Q: What does r2SCAN+rVV10 give for C22H13IO2 (P-1)?
A: The electron effective mass is 6.60 electron masses.

Task: estimate the r2SCAN+rVV10 result for C2H8Li2N8O8 (C2/c).
Answer: electron effective mass 21.00 electron masses

Task: estimate the r2SCAN+U result for ordered CaW0.5Mo0.5O3 (P21/c).
Answer: electron effective mass 2.10 electron masses

Q: What does r²SCAN give for SrZn2N2 (P-3m1)?
A: The electron effective mass is 0.14 electron masses.